{"formula": "Pd5Te4", "sg": "Fm-3m", "xc": "the learned potential PET-MAD, at its own relaxed structure and not DFT's", "volume in a learned potential, at its own relaxed structure [Å³ per atom]": 24.15, "formation energy in a learned potential, at its own relaxed structures [eV per atom]": -0.281, "energy above rivals in a learned potential, at its own relaxed structures [meV per atom]": 118}
{"formula": "V4TcO8", "sg": "R3m", "xc": "DFT (r2SCAN)", "density [g/cm³]": 5.33, "energy above competing phases [meV/atom]": 155, "cohesive energy [eV/atom]": 5.97}
{"formula": "Zr2Mo2Si", "sg": "P-1", "xc": "DFT (r2SCAN)", "density [g/cm³]": 7.48, "energy above competing phases [meV/atom]": 59, "cohesive energy [eV/atom]": 5.93, "states at Fermi level [per eV per atom]": 0.51}
{"formula": "Mg6Bi3As", "sg": "Ia-3", "xc": "DFT (r2SCAN)", "formation energy [eV/atom]": -0.42}